Simulation summary

BeSe in P6₃/mmc, no. 194
functional: HSE06 with spin-orbit coupling where it matters, averaged at 300 K, over all directions
⟨m_h*⟩ (HSE06): 0.43 m₀

BeGeAs2 in I-42d
functional: HSE06 with spin-orbit coupling where it matters, averaged at 300 K, over all directions
⟨m_h*⟩ (HSE06): 0.34 m₀

GaAs
functional: HSE06 with spin-orbit coupling where it matters, averaged at 300 K, over all directions
⟨m_h*⟩ (HSE06): 0.38 m₀
experimental value: hole mass = 0.5 m_e (298 K)